First-principles data

With DFT-r2SCAN, we obtain for ZnHfRuO6 (space group P2/c) a ΔHf of -2.0 eV/atom. With DFT-r2SCAN, we obtain for LiBe4BN4 (space group R-3m) a magnetic moment per atom of 0.0 μB per atom. With DFT-r2SCAN, we obtain for Ir2Au3 (space group R-3m, #166) a mass density of 20.03 g/cm3, a decomposition energy ΔEd (compound minus competing phases) of 163 meV/atom, an atomisation energy per atom of 4.74 eV/atom and a D(EF) of 0.68 per eV per atom. Calculations on WMnCo2 (space group P3m1, #156) with DFT-r2SCAN yield a ΔHf of 0.1 eV/atom. Calculations on TiAlAs2 (space group P3m1, #156) with r²SCAN+rVV10 yield a mass density of 4.57 g/cm3, a decomposition energy ΔEd (compound minus competing phases) of 323 meV/atom, an atomisation energy per atom of 4.22 eV/atom and a D(EF) of 0.24 per eV per atom. With r²SCAN+U+rVV10, we obtain for Cr(BF4)2 (space group P4_2/m, #84) a modulus of rigidity (G) of 9 GPa and a Young's modulus of 24 GPa. With DFT-r2SCAN, we obtain for Al3Si (space group Cmmm, #65) a magnetic moment per atom of 0.0 μB per atom. Calculations on Li2Al3AsS4 (space group I-4m2) with the RPA on formation and cohesion (on r²SCAN's orbitals) yield a RPA cohesive energy of 3.96 eV/atom. Calculations on CuRuO5 (space group P-1, #2) with r²SCAN+rVV10 yield a ΔHf of -0.8 eV/atom. With DFT-r2SCAN, we obtain for MoFe2Ga4 (space group I4/mmm, #139) a ΔHf of -0.1 eV/atom. With r²SCAN+rVV10, we obtain for BiZn2Mn2AlTe4 (space group R3m, #160) a ΔHf of -0.4 eV/atom. Calculations on Li2FeF4 (space group I4/mmm, #139) with r²SCAN+U yield a volume per atom of 12 Å³/atom.